Experiment gives CdSe (P63mc) a C44 of 13.2 GPa, a Poisson's ratio of 0.37, a longitudinal speed of sound of 3.86 km/s (single crystal, 300 K, piezoelectrically active mode), a transverse speed of sound of 1.54 km/s (single crystal, 300 K, piezoelectrically active shear mode) and a Debye temperature of 181 K.
Q: What does PET-OMat-S (machine-learned potential) give for hexagonal cadmium(II) selenide?
A: The elastic constant C44 is 14.03 GPa, the Poisson's ratio (Hill average) is 0.343, the longitudinal speed of sound in a polycrystal is 3.531 km/s, the transverse speed of sound in a polycrystal is 1.726 km/s and the elastic Debye temperature is 186.0 K.

Task: estimate the PET-MAD-S 1.6 (machine-learned potential) result for Ga5P3As2 in R3m.
Answer: elastic constant C44 40.36 GPa, Poisson's ratio (Hill average) 0.237, Vickers hardness (empirical estimate) 6.895 GPa, longitudinal speed of sound in a polycrystal 5.353 km/s, transverse speed of sound in a polycrystal 3.141 km/s and elastic Debye temperature 374.5 K

Q: What does DFT (LDA) give for ZrSiSe in P4/nmm (remark: doubtful)?
A: The elastic constant C44 is 90.06 GPa, the Poisson's ratio (Hill average) is 0.218, the longitudinal speed of sound in a polycrystal is 6.318 km/s, the transverse speed of sound in a polycrystal is 3.794 km/s and the elastic Debye temperature is 480.7 K.

Task: estimate the DFT (PBEsol) result for LiHg in Pm-3m (on the lattice of LiMg).
Answer: elastic constant C44 19.86 GPa, Poisson's ratio (Hill average) 0.233, longitudinal speed of sound in a polycrystal 2.007 km/s, transverse speed of sound in a polycrystal 1.184 km/s and elastic Debye temperature 144.4 K